At the MACE-MPA-0 (machine-learned potential) level, intermetallic Ta<sub>2</sub>NbIn [P4/mmm, No. 123] shows a lowest optical-branch frequency at the BZ center (negative for an imaginary mode) of 81.64 cm-1.
According to r2SCAN, intermetallic CoCu<sub>2</sub>In<sub>2</sub> [P3m1, No. 156] (at 8 GPa) (remark: doubtful) has a lowest optical-branch frequency at the BZ center (negative for an imaginary mode) of 80.67 cm-1.
At the PBEsol level, scandium yttrium nitride (ScY<sub>2</sub>N<sub>3</sub>) [Immm, No. 71] shows a lowest optical-branch frequency at the BZ center (negative for an imaginary mode) of 41.57 cm-1.
According to r2SCAN+rVV10, Sb<sub>2</sub>AsBi<sub>9</sub> [P1, No. 1] has a lowest optical-branch frequency at the BZ center (negative for an imaginary mode) of 29.91 cm-1.
At the MACE-MPA-0 (machine-learned potential) level, MgCd2HgTe4 [P-42m] (at 1 GPa) shows a lowest optical-branch frequency at the BZ center (negative for an imaginary mode) of 21.17 cm-1.
At the PBEsol level, monoclinic KO<sub>3</sub>Cl shows a lowest optical-branch frequency at the BZ center (negative for an imaginary mode) of 54.21 cm-1.
At the EAM (force field) level, intermetallic TiAu<sub>4</sub> [I4/m, No. 87] (+1.5% uniaxial strain along [100], other dimensions held) shows a lowest optical-branch frequency at the BZ center (negative for an imaginary mode) of 67.83 cm-1.
At the PBEsol level, yttrium scandium indium nitride (YSc<sub>3</sub>InN<sub>5</sub>) [Imm2, No. 44] shows a lowest optical-branch frequency at the BZ center (negative for an imaginary mode) of 101.1 cm-1.
According to LDA, lead selenide (PbSe<sub>2</sub>) [I4/mcm, No. 140] (+1.5% uniaxial strain along [100]) has a lowest optical-branch frequency at the BZ center (negative for an imaginary mode) of -48.93 cm-1.
At the HSE06 level, intermetallic VNi<sub>5</sub> [C2/m, No. 12] shows a lowest optical-branch frequency at the BZ center (negative for an imaginary mode) of 172.7 cm-1.
At the PBEsol level, Cu<sub>2</sub>CdSiS<sub>2</sub>Se<sub>2</sub> [Fmm2, No. 42] (at 1 GPa) shows a lowest optical-branch frequency at the BZ center (negative for an imaginary mode) of 46.02 cm-1.
According to PBEsol, BaSr<sub>3</sub>AsGe<sub>3</sub> [Pmm2, No. 25] has a lowest optical-branch frequency at the BZ center (negative for an imaginary mode) of 39.23 cm-1.
At the r2SCAN level, hafnium niobium vanadium sulfide (Hf<sub>2</sub>NbV<sub>5</sub>S<sub>12</sub>) [P1, No. 1] (+2.4% biaxial strain in the (001) plane) shows a lowest optical-branch frequency at the BZ center (negative for an imaginary mode) of 65.51 cm-1.
At the PBEsol level, Hg3SSe2 [P3m1] (-2.4% uniaxial strain along [11-20], other dimensions held) shows a lowest optical-branch frequency at the BZ center (negative for an imaginary mode) of 15.18 cm-1.
At the SevenNet-l3i5 (machine-learned potential) level, intermetallic PtNi [R-3m, No. 166] (+1% biaxial strain in the (11-20) plane, other dimensions held) shows a lowest optical-branch frequency at the BZ center (negative for an imaginary mode) of 127.3 cm-1.
According to PBEsol, ordered Mg<sub>0.2</sub>Cd<sub>0.2</sub>Zn<sub>0.6</sub>S [R3m, No. 160] (+2% uniaxial strain along [1-100], other dimensions held) has a lowest optical-branch frequency at the BZ center (negative for an imaginary mode) of 36.13 cm-1, a ⟨ε<sub>∞</sub>⟩ of 5.727 and a long-wavelength index of refraction (isotropic average) of 2.393.